## ScNbSi (space group Pnma)
DFT-r2SCAN results
density: 5.01 g/cm³
energy above competing phases: 56 meV/atom
cohesive energy: 5.68 eV/atom
states at Fermi level: 0.72 per eV per atom

## ZnAlSbTe (space group Pmn2₁)
r2SCAN+rVV10 results
density: 4.95 g/cm³
energy above competing phases: 9 meV/atom
cohesive energy: 3.06 eV/atom